Simulation summary

r²SCAN+rVV10 run on NaGaHfCl6 (space group P-31c) finished: electron effective mass = 1.20 electron masses
HSE run on As2S3 (arsenic(III) sulfide) (space group Pnma) finished: theoretical band gap = 1.8 eV; vs experiment: As2S3 (amorphous): optical gap 2.34 eV (optical absorption)
r²SCAN run on Y3Rh7As4 (space group C2/m) finished: interband ε2 (3 eV) = 13, interband ε2 (5 eV) = 7.8
r²SCAN run on ZnGa2Bi2 (space group P4/mbm) finished: plasma frequency = 7.21 eV, rms Fermi velocity = 10.3 ×10⁵ m/s, resistivity times mean free path = 10.4 ×10⁻¹⁶ Ω m², lowest plasma frequency = 7.11 eV, highest plasma frequency = 7.26 eV, resistivity times mean free path along best axis = 10.4 ×10⁻¹⁶ Ω m²